## KAgF5 (potassium silver fluoride), (100)-oriented film, slab thickness of about 13 Å, indexed in the ordered cell, F atoms nearest the surface replaced with Cl
PBEsol results
computed E_gap: 0.00 eV

## TaMo3C4 (tantalum molybdenum carbide) (space group Pm-3m)
RPA@r²SCAN results
remark: doubtful: the cell and its end members may not have kept one structure
energy relative to the composition-weighted average of TaC and MoC in their Fm-3m forms: 1.020 meV atom⁻¹

## intermetallic Y3Pd2Zn (space group P-3m1), (10-10)-oriented surface, 12.8-Å-thick slab
HISS results
computed E_gap: 0.00 eV

## GeRhTe3 (space group R-3), nanosheet, thickness of 2 layers
r²SCAN+D3(BJ) results
cleaving energy: 0.38 J/m^2

## ordered Sr0.5Ca1.5Zn (space group P4/mmm), (110)-oriented surface, 10.5-Å-thick slab
r²SCAN+D3(BJ)-ATM results
WF: 2.85 eV

## K3ScH5F (space group P1)
r²SCAN results
conduction-band effective mass: 1.15 m₀

## Ba2TiSnO6 (barium titanium tin oxide) (space group Amm2), neutral interstitial Sn, 30-atom supercell
PBEsol results
computed largest gap near EF: 1.281 eV
computed HOMO-LUMO gap: 1.281 eV

## wurtzite-derived beryllium silicon nitride
HSE06 results
computed minimum direct band gap: 6.687 eV